DFT results

compound	symmetry	case	method	remark	result
Pb2(BO3)Br	P321	B vacancy	HSE06	further charges may be stable	transition level above valence band (+2/+1) 0.58 eV; transition level below conduction band (+2/+1) 3.70 eV; transition level above valence band (+1/-1) 1.32 eV; transition level below conduction band (+1/-1) 2.97 eV; transition level above valence band (-1/-3) 2.14 eV; transition level below conduction band (-1/-3) 2.15 eV
orthorhombic PbZrO3	-	O self-interstitial (O_{i})	HSE06	From another starting structure this defect rearranged the whole cell, so a lower form exists, its energies are upper limits, and its levels may be wrong	transition level above valence band (+2/0) 0.56 eV; transition level below conduction band (+2/0) 3.33 eV; transition level above valence band (0/-2) 1.52 eV; transition level below conduction band (0/-2) 2.37 eV
monoclinic InGa2As3	#9	antisite As on the In sublattice (As_{In})	r²SCAN+rVV10 with HSE06 band edges	-	transition level above valence band (+2/+1) 0.28 eV; transition level below conduction band (+2/+1) 0.72 eV; transition level above valence band (+1/0) 0.66 eV; transition level below conduction band (+1/0) 0.35 eV
trigonal Hf2(CN2)N2	#164	Hf self-interstitial (Hf_{i})	r²SCAN with HSE06 band edges	-	transition level above valence band (+4/+2) 1.41 eV; transition level below conduction band (+4/+2) 2.13 eV; transition level above valence band (+2/0) 1.92 eV; transition level below conduction band (+2/0) 1.63 eV; transition level above valence band (0/-1) 2.78 eV; transition level below conduction band (0/-1) 0.76 eV
ScAsS3	Pnma	Ge on As's site	HSE06	-	transition level above valence band (+1/0) 0.36 eV; transition level below conduction band (+1/0) 1.23 eV; transition level above valence band (0/-1) 0.51 eV; transition level below conduction band (0/-1) 1.08 eV
tetragonal Ca2ZnN2	#139	H interstitial defect (H_{i})	DD-RSH-CAM	-	transition level above valence band (+1/-1) 1.54 eV; transition level below conduction band (+1/-1) 0.56 eV
orthorhombic CaSc2S4	#62	substitutional F impurity at the S site (F_{S}), 4c (0.47, 0.25, 0.28)	r²SCAN with HSE06 band edges	-	transition level above valence band (+1/0) 2.24 eV; transition level below conduction band (+1/0) 0.02 eV
rhombohedral BaZrO3	#167	Zr monovacancy (V_{Zr})	HSE06	-	transition level above valence band (+4/+3) 0.42 eV; transition level below conduction band (+4/+3) 4.28 eV; transition level above valence band (0/-4) 1.44 eV; transition level below conduction band (0/-4) 3.26 eV
orthorhombic CsTaB2O6	#31	Cs monovacancy (V_{Cs})	r²SCAN with HSE06 band edges	further charges may be stable	transition level above valence band (0/-1) 1.31 eV; transition level below conduction band (0/-1) 3.63 eV
alpha-quartz SiO2	-	H–As complex (H_{i}–As_{Si})	HSE06	-	transition level above valence band (0/-2) 6.97 eV; transition level below conduction band (0/-2) 0.81 eV
tetragonal scheelite BiVO4	I41/a	Sn on Bi's site	HSE06	-	transition level above valence band (+1/-1) 2.06 eV; transition level below conduction band (+1/-1) 1.22 eV
monoclinic HfZrO4	#7	vacancy–Al complex (V_{O}–Al_{Hf}), alloy with ordered site occupancy	PBE0	-	transition level above valence band (+2/+1) 0.92 eV; transition level above valence band (+1/0) 4.54 eV; transition level above valence band (0/-1) 4.69 eV; transition level above valence band (-1/-3) 5.89 eV
orthorhombic BeSeO3·H2O	#19	substitutional S impurity at the O site (S_{O}), site 4a: 0.21 0.83 0.88	HSE06	further charges may be stable	transition level above valence band (+2/0) 1.00 eV; transition level below conduction band (+2/0) 5.58 eV; transition level above valence band (0/-1) 5.38 eV; transition level below conduction band (0/-1) 1.20 eV; transition level above valence band (-1/-2) 5.76 eV; transition level below conduction band (-1/-2) 0.82 eV
KBiS2	R-3m	K on Bi's site	DD-RSH-CAM	further charges may be stable	transition level above valence band (0/-2) 0.46 eV; transition level below conduction band (0/-2) 1.90 eV
monoclinic CdGeAsP	#9	substitutional Al impurity at the Ge site (Al_{Ge})	HSE06	-	transition level above valence band (0/-1) 0.01 eV; transition level below conduction band (0/-1) 1.01 eV
langasite-type La3Ga5SnO14	-	substitutional F impurity at the O site (F_{O}), 2d site at (1/3, 2/3, 0.82)	r²SCAN with HSE06 band edges	By its imaginary polar vibration the perfect crystal would distort at 0 K, and these numbers are for the undistorted form	transition level above valence band (+1/-1) 4.31 eV; transition level below conduction band (+1/-1) 0.87 eV
rhombohedral HgCdTeSe	#160	substitutional vanadium impurity at the Cd site	r²SCAN+rVV10 with HSE06 band edges	further charges may be stable	transition level above valence band (+1/0) 0.36 eV; transition level below conduction band (+1/0) 0.04 eV
rhombohedral MgCd4Te5	#160	Cd self-interstitial (Cd_{i})	HSE06	further charges may be stable	transition level above valence band (+2/+1) 1.47 eV; transition level below conduction band (+2/+1) 0.31 eV; transition level above valence band (+1/0) 1.64 eV; transition level below conduction band (+1/0) 0.14 eV
tetragonal Al2CS	#115	substitutional F impurity at the S site (F_{S})	HSE06	-	transition level above valence band (+1/0) 1.15 eV; transition level below conduction band (+1/0) 0.04 eV
orthorhombic Mg2CdSeS2	#36	substitutional Pm impurity at the Cd site (Pm_{Cd})	r²SCAN+rVV10 with HSE06 band edges	further charges may be stable; 4f levels left out	transition level above valence band (+1/-1) 3.28 eV; transition level below conduction band (+1/-1) 0.16 eV
monoclinic Ge2SiS4	#14	substitutional As impurity at the Ge site (As_{Ge}), Wyck. 4e, frac. coords [0.03, 0.17, 0.28]	HSE06	-	transition level above valence band (+1/-1) 1.68 eV; transition level below conduction band (+1/-1) 1.36 eV
MgAl2O4 spinel	Fd-3m	Al on Mg's site	HSE06	further charges may be stable	transition level above valence band (+1/0) 7.09 eV; transition level below conduction band (+1/0) 0.09 eV
Zr3TiO8	I-42m	interstitial O	r²SCAN with HSE06 band edges	further charges may be stable	transition level above valence band (0/-2) 2.43 eV; transition level below conduction band (0/-2) 2.70 eV
rhombohedral ScWN3	#161	H interstitial defect (H_{i})	r²SCAN with HSE06 band edges	-	transition level above valence band (+1/0) 2.44 eV; transition level below conduction band (+1/0) 0.00 eV